First-principles data

Si(111), with one Cl on each top Si atom, etch step (*Si)3SiCl + H2O(g) + H2O(g) → (*Si)3Si(OH) + HCl(g) + H2O(g) (H2O replacing Cl, with a second H2O as the proton's relay), 1.15 nm² cell; RPBE//r2SCAN+rVV10 (remark: r2SCAN+rVV10 missed its lab check on barriers); ΔE‡ relative to the adsorbed state: 1.71 eV; transition state energy with respect to the separated reactants: 1.62 eV; reverse barrier from the adsorbed products: 1.78 eV
(101)-oriented alpha-cristobalite SiO2 with a silanol number of 4.9 OH/nm2 (all single silanols), reaction O-In(acac)2* + H2O → O-In(OH)(acac)* + Hacac (co-reactant's ligand exchange; following O-H* + In(acac)3 → O-In(acac)2* + Hacac; the grafted In is bonded to one O and one OH of the surface), in-plane supercell area of 1.63 nm²; rev-vdW-DF2//r2SCAN+rVV10 (remark: r2SCAN+rVV10 missed its lab check on barriers; a higher saddle may lie on the way; a lower path may exist); transition-state energy above the adsorbed reactants: 0.95 eV; TS energy relative to isolated reactants: 0.10 eV; reverse barrier from the adsorbed products: 0.02 eV
hydrogen-terminated Si(001)-2×1 surface, reaction GeH3(g) + H* → GeH4(g) (abstraction by a radical) at a surface Ge atom next to Si, in-plane supercell area of 2.36 nm²; HSE06-D3(BJ)//r2SCAN+rVV10 with a ωB97M-V cluster correction (remark: r2SCAN+rVV10 missed its lab check on barriers; a barrierless path may exist); transition-state energy above the adsorbed reactants: 0.07 eV; TS energy relative to isolated reactants: -0.22 eV; reverse barrier from the adsorbed products: 0.53 eV; effective barrier with desorption included (largest climb from any state to a later one along the reaction path): 0.21 eV
H-terminated Ge(100)-(2×1) (one H per dimer atom), etch step (*Ge)2(*GeH)GeH + HF(g) → (*Ge)2GeHF + *GeH2 (HF breaking the Ge-Ge dimer bond), simulation cell of 1.28 nm²; r2SCAN+rVV10 (remark: this method missed its lab check on barriers); intrinsic activation barrier (referenced to the adsorbed reactants): 1.44 eV